Calculated properties

| Formula | Symmetry | System | Method | Remark | ΔE_f [eV atom⁻¹] |
|---|---|---|---|---|---|
| Pt4Co5 | I4/mmm | - | PET-OMat-S (machine-learned potential) | - | -0.1 |
| CuSiBiS | R3m | - | MACE-MPA-0+D3(BJ) (machine-learned potential) | - | 0.0 |
| SnNiIr2 | P4/mmm | - | AM05 | - | 0.0 |
| Zn2MgCa3N2As2 | Pm | - | HSE06 | - | -0.8 |
| VWTi2C4 | R-3m | - | SCAN | doubtful: it includes the strain energy of another functional's geometry | -0.6 |
| AgNa2AsS4 | Pmn21 | - | PET-OMat-S (machine-learned potential) | - | -0.5 |
| NbMoSi2C4 | P3m1 | P3m1 order with 10% unlike pairs | mBEEF | doubtful: it includes the strain energy of another functional's geometry | 0.1 |
| SnNb2S6 | C2/m | - | rVV10 | - | -0.9 |
| Cd2HgSSe2 | Imm2 | - | BEEF-vdW | - | -0.4 |
| Ni3PdSc4 | R-3m | - | HSE06 | doubtful: it includes the strain energy of another functional's geometry | -0.6 |
| Pb5Sn3O8 | I4mm | - | PBEsol | - | -1.2 |
| Cu4Si | I4/m | - | PBEsol | - | -0.1 |
| Sn2InNi3 | P6/mmm | - | LDA | doubtful: it includes the strain energy of another functional's geometry | -0.3 |
| Mg5S4Te | I-4 | - | WC | doubtful: it includes the strain energy of another functional's geometry | -1.3 |
| GaHg5Mn2 | Pbam | - | HSE06 | not the ground state | 0.0 |
| Al2Ga2P3Sb | Cm | - | r²SCAN | - | -0.5 |
| Pt2ZnPb2 | P-3m1 | - | r²SCAN | - | -0.3 |
| Pt12Cr3Mn | Im-3m | - | MACE-MPA-0 (machine-learned potential) | - | -0.3 |
| GaAgU | P63/mmc | - | HSE06 | doubtful: it includes the strain energy of another functional's geometry | -0.3 |
| BiTlInCs | R3m | - | PBEsol | - | -0.1 |
| NiCaN | P42/mmc | - | HSE06 | - | -0.6 |
| InCoSc3 | P63/mmc | - | SCAN | doubtful: it includes the strain energy of another functional's geometry | -0.4 |
| SnCu2BeSe4 | Ama2 | - | PET-OMat-S (machine-learned potential) | - | -0.3 |
| IrAg2BaF8 | P2/m | - | SevenNet-l3i5 (machine-learned potential) | - | -2.0 |